wurtzite zinc(II) oxide, Pd substituting for Zn (PdZn), charge +1, spin 3/2, about C3v symmetry, nucleus: Zn with 4 O at 1.95 to 2.01 Å, 3.3 Å from the atom with the most spin, mean of 6 alike | PBEsol on HSE06 geometries | quadrupole coupling eQVzz/h of ⁶⁷Zn: 10.1 MHz | net spin on the atom (in its Voronoi cell): 0.013 electrons